Simulation summary

[transition-state theory on PBE0-D3(BJ) on r2SCAN+rVV10 geometries] vitreous Ga₂O₃, one Ne atom (remark: not checked against measurements; a learned potential made the glass; uncertain by an order of magnitude or more; a real film may be far more permeable; in some cells the barrier is only a lower bound for its path, or one of the path's saddles is unconfirmed, so the barrier may be too low, or a lower path may be missing): log10 of the permeability in mol/(m s Pa) (dilute gas, 25 °C, median over 5 cells) = -56.5, log10 of the permeability in mol/(m s Pa) (dilute gas, 200 °C, median over 5 cells) = -40.9, log10 of the permeability in mol/(m s Pa) (dilute gas, 400 °C, median over 5 cells) = -33.0
[transition-state theory on r2SCAN+rVV10] vitreous TiO₂, one H2O molecule, at one cell's bottleneck, in a ring of 7 Ti and 7 O atoms, centred 1.6 Å from the nearest atom of the undisturbed glass, closest contact H to O 1.48 Å (remark: not checked against measurements; a learned potential made the glass; bonds of the glass change; for the intact gas, which may also react with the glass; a lower path may be missing; uncertain by an order of magnitude or more; a real film may be far more permeable): log10 of the permeability in mol/(m s Pa) (that cell's, dilute gas, 200 °C) = -33.4, log10 of the permeability in mol/(m s Pa) (that cell's, dilute gas, 400 °C) = -28.3
[transition-state theory on r2SCAN+rVV10] densified amorphous SiO2, one HF molecule, at one cell's bottleneck, in a ring of 9 Si and 9 O atoms, centred 1.9 Å from the nearest atom of the undisturbed glass, closest contact H to O 1.55 Å (remark: not checked against measurements; the glass is a bond-switching model; a lower path may be missing; uncertain by an order of magnitude or more; a real film may be far more permeable): log10 of the permeability in mol/(m s Pa) (that cell's, dilute gas, 200 °C) = -21.6, log10 of the permeability in mol/(m s Pa) (that cell's, dilute gas, 400 °C) = -19.8, log10 of the permeability in mol/(m s Pa) (that cell's, dilute gas, 900 °C) = -17.8
[transition-state theory on r2SCAN+rVV10] x = 1.5 composition of a-SiOₓ modeled by Si₄₄O₆₆, one N2 molecule, at one cell's bottleneck, in a ring of 10 Si and 9 O atoms, centred 2.48 Å from the nearest atom of the undisturbed glass, closest contact N to O 2.71 Å (remark: not checked against measurements; the glass is a bond-switching model; uncertain by an order of magnitude or more; a real film may be far more permeable): log10 of the permeability in mol/(m s Pa) (that cell's, dilute gas, 25 °C) = -17.9, log10 of the permeability in mol/(m s Pa) (that cell's, dilute gas, 200 °C) = -16.7, log10 of the permeability in mol/(m s Pa) (that cell's, dilute gas, 400 °C) = -16.1, log10 of the permeability in mol/(m s Pa) (that cell's, dilute gas, 900 °C) = -15.3
[transition-state theory on r2SCAN+rVV10] amorphous GeSe2, one HCl molecule, at one cell's bottleneck, centred 1.99 Å from the nearest atom of the undisturbed glass, closest contact H to Se 2.02 Å (remark: not checked against measurements; a learned potential made the glass; a lower path may be missing; uncertain by an order of magnitude or more; a real film may be far more permeable): log10 of the permeability in mol/(m s Pa) (that cell's, dilute gas, 200 °C) = -20.8, log10 of the permeability in mol/(m s Pa) (that cell's, dilute gas, 400 °C) = -19.1
[transition-state theory on r2SCAN+rVV10] amorphous silicon nitride with excess silicon and 13 at.% incorporated H (SiN:H, simulated as Si₅₂N₅₆H₁₆), one NH3 molecule, single-cell bottleneck, center-to-nearest-atom distance 1.74 Å in the pristine glass, closest approach 1.57 Å between H and N (remark: not checked against measurements; the glass is a bond-switching model; may hold only below about 10^5 Pa; for the intact gas, which may also react with the glass; the gas reacts beyond the saddle; a lower path may be missing; uncertain by an order of magnitude or more; a real film may be far more permeable): log10 of the permeability in mol/(m s Pa) (that cell's, dilute gas, 25 °C) = -91.8
[transition-state theory on r2SCAN+rVV10] vitreous Ta₂O₅, one Ne atom, at one cell's bottleneck, in a ring of 5 Ta and 5 O atoms, centred 1.49 Å from the nearest atom of the undisturbed glass, closest contact Ne to O 2.24 Å (remark: not checked against measurements; a learned potential made the glass; bonds of the glass change; the barrier is only a lower bound for its path; the top is approximate, as no saddle converged; uncertain by an order of magnitude or more; a real film may be far more permeable): log10 of the permeability in mol/(m s Pa) (that cell's, dilute gas, 25 °C) = -41.5, log10 of the permeability in mol/(m s Pa) (that cell's, dilute gas, 200 °C) = -31.3, log10 of the permeability in mol/(m s Pa) (that cell's, dilute gas, 400 °C) = -26.2
[transition-state theory on r2SCAN+rVV10] vitreous La₂Si₂O₇, one Kr atom, at one cell's bottleneck, in a ring of 5 La, 1 Si and 6 O atoms, centred 1.79 Å from the nearest atom of the undisturbed glass, closest contact Kr to O 2.61 Å (remark: not checked against measurements; a learned potential made the glass; bonds of the glass change; the energy may include a settling of the glass; a lower path may be missing; uncertain by an order of magnitude or more; a real film may be far more permeable): log10 of the permeability in mol/(m s Pa) (that cell's, dilute gas, 25 °C) = -77.7, log10 of the permeability in mol/(m s Pa) (that cell's, dilute gas, 200 °C) = -54.4, log10 of the permeability in mol/(m s Pa) (that cell's, dilute gas, 400 °C) = -42.5, log10 of the permeability in mol/(m s Pa) (that cell's, dilute gas, 900 °C) = -30.5
[transition-state theory on r2SCAN+rVV10] amorphous GeO2, one NH3 molecule, at one cell's bottleneck, in a ring of 11 Ge and 11 O atoms, centred 2.21 Å from the nearest atom of the undisturbed glass, closest contact H to O 1.84 Å (remark: not checked against measurements; a learned potential made the glass; may hold only below about 10^-8 Pa; a lower path may be missing; uncertain by an order of magnitude or more; a real film may be far more permeable): log10 of the permeability in mol/(m s Pa) (that cell's, dilute gas, 25 °C) = -19.7
[transition-state theory on r2SCAN on r2SCAN+rVV10 geometries] vitreous Zr₂Al₂O₇, one Ne atom (remark: not checked against measurements; a learned potential made the glass; uncertain by an order of magnitude or more; a real film may be far more permeable; in some cells counted from a lower form of the glass): log10 of the permeability in mol/(m s Pa) (dilute gas, 25 °C, median over 5 cells) = -65.1, log10 of the permeability in mol/(m s Pa) (dilute gas, 200 °C, median over 5 cells) = -46.3, log10 of the permeability in mol/(m s Pa) (dilute gas, 400 °C, median over 5 cells) = -36.7
[transition-state theory on PBE0-D3(BJ) on r2SCAN+rVV10 geometries] vitreous Sc₂O₃, one H2 molecule (remark: not checked against measurements; a learned potential made the glass; for the intact gas, which may also react with the glass; uncertain by an order of magnitude or more; a real film may be far more permeable; in some cells the top is approximate, as no saddle converged, or a lower path may be missing): log10 of the permeability in mol/(m s Pa) (dilute gas, 25 °C, median over 5 cells) = -48.1, log10 of the permeability in mol/(m s Pa) (dilute gas, 200 °C, median over 5 cells) = -35.5, log10 of the permeability in mol/(m s Pa) (dilute gas, 400 °C, median over 5 cells) = -29.1
[transition-state theory on r2SCAN+rVV10] vitreous Y₂Si₂O₇, one triplet O2 molecule, at one cell's bottleneck, in a ring of 2 Y, 3 Si and 5 O atoms, centred 1.28 Å from the nearest atom of the undisturbed glass, closest contact O to O 2.30 Å (remark: not checked against measurements; a learned potential made the glass; bonds of the glass change; the search can miss sites where the gas takes an electron or reacts; the gas is partly an ion, which semilocal DFT favours; a lower path may be missing; uncertain by an order of magnitude or more; a real film may be far more permeable): log10 of the permeability in mol/(m s Pa) (that cell's, dilute gas, 25 °C) = -65.0, log10 of the permeability in mol/(m s Pa) (that cell's, dilute gas, 200 °C) = -46.8, log10 of the permeability in mol/(m s Pa) (that cell's, dilute gas, 400 °C) = -37.6, log10 of the permeability in mol/(m s Pa) (that cell's, dilute gas, 900 °C) = -28.1
[transition-state theory on r2SCAN+rVV10] Si₃₀B₈O₇₂ model of borosilicate glass with four B for every 15 Si, one N2 molecule, at one cell's bottleneck, in a ring of 9 Si, 1 B and 10 O atoms, centred 1.98 Å from the nearest atom of the undisturbed glass, closest contact N to B 2.50 Å (remark: not checked against measurements; the glass is a bond-switching model; uncertain by an order of magnitude or more; a real film may be far more permeable): log10 of the permeability in mol/(m s Pa) (that cell's, dilute gas, 200 °C) = -22.0, log10 of the permeability in mol/(m s Pa) (that cell's, dilute gas, 400 °C) = -19.6, log10 of the permeability in mol/(m s Pa) (that cell's, dilute gas, 900 °C) = -17.2
[transition-state theory on PBE0-D3(BJ) on r2SCAN+rVV10 geometries] vitreous Na₂Si₂O₅, one He atom (remark: not checked against measurements; a learned potential made the glass; uncertain by an order of magnitude or more; a real film may be far more permeable; in some cells the top is approximate, as no saddle converged): log10 of the permeability in mol/(m s Pa) (dilute gas, 25 °C, median over 5 cells) = -22.8, log10 of the permeability in mol/(m s Pa) (dilute gas, 200 °C, median over 5 cells) = -19.1, log10 of the permeability in mol/(m s Pa) (dilute gas, 400 °C, median over 5 cells) = -17.1
[transition-state theory on r2SCAN on r2SCAN+rVV10 geometries] vitreous As₂Se₃, one NH3 molecule (remark: not checked against measurements; a learned potential made the glass; may hold only below about 10^4 Pa; uncertain by an order of magnitude or more; a real film may be far more permeable; in some cells one of the path's saddles is unconfirmed, so the barrier may be too low, or a lower path may be missing): log10 of the permeability in mol/(m s Pa) (dilute gas, 25 °C, median over 5 cells) = -27.0
[transition-state theory on r2SCAN+rVV10] vitreous Y₂O₃, one Ar atom, at one cell's bottleneck, in a ring of 5 Y and 5 O atoms, centred 1.61 Å from the nearest atom of the undisturbed glass, closest contact Ar to O 2.66 Å (remark: not checked against measurements; a learned potential made the glass; bonds of the glass change; one of the path's saddles is unconfirmed, so the barrier may be too low; a lower path may be missing; uncertain by an order of magnitude or more; a real film may be far more permeable): log10 of the permeability in mol/(m s Pa) (that cell's, dilute gas, 25 °C) = -76.6, log10 of the permeability in mol/(m s Pa) (that cell's, dilute gas, 200 °C) = -53.6, log10 of the permeability in mol/(m s Pa) (that cell's, dilute gas, 400 °C) = -41.9
[transition-state theory on r2SCAN on r2SCAN+rVV10 geometries] vitreous SnO₂, one Kr atom (remark: not checked against measurements; a learned potential made the glass; uncertain by an order of magnitude or more; a real film may be far more permeable; in some cells a lower path may be missing, or what the saddle joins is unconfirmed, or one of the path's saddles is unconfirmed, so the barrier may be too low, or the top is approximate, as no saddle converged): log10 of the permeability in mol/(m s Pa) (dilute gas, 25 °C, median over 5 cells) = -122.9, log10 of the permeability in mol/(m s Pa) (dilute gas, 200 °C, median over 5 cells) = -82.9, log10 of the permeability in mol/(m s Pa) (dilute gas, 400 °C, median over 5 cells) = -62.6
[transition-state theory on r2SCAN on r2SCAN+rVV10 geometries] vitreous ZnSnO₃, one H2O molecule (remark: not checked against measurements; a learned potential made the glass; may hold only below about 10^5 Pa; for the intact gas, which may also react with the glass; may be too low, as a cell with no path isn't counted; uncertain by an order of magnitude or more; a real film may be far more permeable): log10 of the permeability in mol/(m s Pa) (dilute gas, 25 °C, median from one cell) = -64.5
[transition-state theory on r2SCAN+rVV10] vitreous Al₃O₃N, one N2 molecule (remark: not checked against measurements; a learned potential made the glass; for the intact gas, which may also react with the glass; uncertain by an order of magnitude or more; a real film may be far more permeable; in some cells the gas is partly an ion, which semilocal DFT favours, or one of the path's saddles is unconfirmed, so the barrier may be too low, or a lower path may be missing): log10 of the permeability in mol/(m s Pa) (dilute gas, 25 °C, median over 5 cells) = -99.9, log10 of the permeability in mol/(m s Pa) (dilute gas, 200 °C, median over 5 cells) = -68.8, log10 of the permeability in mol/(m s Pa) (dilute gas, 400 °C, median over 5 cells) = -53.0
[transition-state theory on PBE0-D3(BJ) on r2SCAN+rVV10 geometries] vitreous MgSiO₃, one H2O molecule (remark: not checked against measurements; a learned potential made the glass; for the intact gas, which may also react with the glass; uncertain by an order of magnitude or more; a real film may be far more permeable; in some cells a lower path may be missing, or one of the path's saddles is unconfirmed, so the barrier may be too low, or the gas reacts beyond the saddle, or the top is approximate, as no saddle converged): log10 of the permeability in mol/(m s Pa) (dilute gas, 200 °C, median over 5 cells) = -30.4, log10 of the permeability in mol/(m s Pa) (dilute gas, 400 °C, median over 5 cells) = -26.0, log10 of the permeability in mol/(m s Pa) (dilute gas, 900 °C, median over 5 cells) = -21.5
[transition-state theory on r2SCAN+rVV10] amorphous SiO2 with one OH group to six Si (modelled as Si36O75H6), one NO molecule, at one cell's bottleneck, in a ring of 6 Si and 6 O atoms, centred 1.96 Å from the nearest atom of the undisturbed glass, closest contact N to O 2.40 Å (remark: not checked against measurements; the glass is a bond-switching model; the search can miss sites where the gas takes an electron or reacts; uncertain by an order of magnitude or more; a real film may be far more permeable): log10 of the permeability in mol/(m s Pa) (that cell's, dilute gas, 25 °C) = -33.7, log10 of the permeability in mol/(m s Pa) (that cell's, dilute gas, 200 °C) = -27.1, log10 of the permeability in mol/(m s Pa) (that cell's, dilute gas, 400 °C) = -23.8